Formula & Space group & Theory & Remark & Mean electron effective mass [electron masses] \\
\hline
Pt$_2$Ge$_2$TeS & P2$_1$ & PBEsol & doubtful: the gap is so narrow that the bands may be inverted & 0.33 \\
MgSnP$_2$O$_8$ & C2/m & r2SCAN+rVV10 & - & 0.56 \\
Ca$_2$AsPS$_6$ & R3 & SCAN & - & 0.86 \\
Be$_3$CdSeTe$_3$ & R3m & TM & - & 0.37 \\
KNaSbH & P3m1 & HSE06 & - & 0.25 \\
Ag$_2$CdSiTe$_4$ & I$\bar{4}$2m & r²SCAN & - & 0.09 \\
TaIrGe & F$\bar{4}$3m & mBJ & - & 0.29 \\
Li$_2$Al$_2$Se$_3$Te & C2 & PBEsol & - & 0.35 \\
MgPb$_2$S$_3$ & Immm & LDA & - & 0.23 \\
Zn3TaVO8 & Cmc21 & r²SCAN & doubtful & 4.71 \\
BaPbSn$_2$F$_8$ & Imm2 & HLE17 & - & 1.53 \\
InGaSe$_2$ & Pmn2$_1$ & PBEsol & - & 0.16 \\
Hg4MgSSeTe3 & Cm & HISS & - & 0.07 \\
Cu$_2$TlAlS$_3$Se & P1 & r²SCAN & doubtful: the gap is so narrow that the bands may be inverted & 0.09 \\
Na$_3$PSe$_3$S & R3m & r²SCAN & - & 0.58 \\
PbP2O6 & C2/m & r²SCAN & - & 0.62 \\